Compound, Symmetry, Theory, E_form [eV atom⁻¹]
Mg4SnSe5, Immm, hybrid DFT (HSE06), -1.15